Calculated properties

We ran DFT (r2SCAN) on HfV2Pd8 (C2/m) and found that its net magnetization is 0.00 Bohr magnetons per atom.

We ran r²SCAN+rVV10 on Br3EuFr (Cmcm, orthorhombic) and found that its net magnetization is 1.40 Bohr magnetons per atom.

When Ni5Pd2V (Pbam, orthorhombic) is calculated with DFT (r2SCAN), the net magnetization is 0.22 Bohr magnetons per atom.

When F8Ge2V (P-1, triclinic) is calculated with r²SCAN+U+rVV10, the net magnetization is 0.00 Bohr magnetons per atom.

We ran DFT (r2SCAN) on C2ReU (Pnma, orthorhombic) and found that its net magnetization is 0.28 Bohr magnetons per atom.

We ran DFT (r2SCAN) on AgCuF5 (P-1) and found that its net magnetization is 0.00 Bohr magnetons per atom.

We ran DFT (r2SCAN) on Br2EuH2Sr (P4mm, tetragonal) and found that its net magnetization is 1.17 Bohr magnetons per atom.

We ran r²SCAN+U on F3Ti (C2/c, monoclinic) and found that its net magnetization is 0.25 Bohr magnetons per atom.

When Ba2Fe2N3 (Cmce) is calculated with DFT (r2SCAN), the net magnetization is 0.00 Bohr magnetons per atom.

We ran r²SCAN+U on BiCoF5 (C2/c, monoclinic) and found that its net magnetization is 0.00 Bohr magnetons per atom.

In the lab, Fe0.2Cu0.8 (alloy, fcc, Fm-3m) shows a saturation moment per atom of 0.61 μB (nanostructure, per Fe atom, extrapolated to 0 K, nanocrystalline metastable alloy, magnetization). We ran DFT (r2SCAN) on Cu4Fe (R-3m, rhombohedral) and found that its net magnetization is 0.00 Bohr magnetons per atom.

When AuGaU (P63/mmc, hexagonal) is calculated with DFT (r2SCAN), the net magnetization is 0.00 Bohr magnetons per atom.